| Crystal | Space group | Functional | Remark | Highest zone-center phonon [cm-1] |
|---|---|---|---|---|
| γ2-Mn5Al8 | R3m | r²SCAN | without LO-TO splitting | 405 |
| Li4(OH)3Br | P21/m, #11 | r²SCAN | without LO-TO splitting | 3778 |
| vanadium molybdenum sulfide V4MoS8 | P63/mmc, #194 | r²SCAN | without LO-TO splitting | 449 |
| strontium yttrium gold selenide SrYAuSe3 | P21/m, #11 | r²SCAN+rVV10 | has imaginary modes; without LO-TO splitting | 206 |
| tantalum gold sulfide Ta5AuS | F-43m, #216 | r²SCAN | without LO-TO splitting | 340 |
| MnFeP4O12 | C2/c | r²SCAN+U | without LO-TO splitting | 1319 |
| strontium tin iridium oxide SrSnIrO6 | P-31c, #163 | r²SCAN | without LO-TO splitting | 704 |
| MnC6O6N2H6S2F6 | P-1, #2 | r²SCAN+U+rVV10 | without LO-TO splitting | 3147 |
| stannous oxide (SnO) | P212121, #19 | r²SCAN | without LO-TO splitting | 594 |
| samarium oxychloride (SmOCl) | P4/nmm, #129 | r²SCAN | without LO-TO splitting | 500 |
| AuAlTe2 | Ibam | r²SCAN+rVV10 | without LO-TO splitting | 356 |
| RhSi | Pnma | r²SCAN | without LO-TO splitting | 437 |